Calculated properties

formula & symmetry & theory & electron band mass [mₑ] \\
\hline
Tl3TaSe2S2 & Fmm2 & r2SCAN+rVV10, without spin-orbit coupling, over all directions & 0.89 \\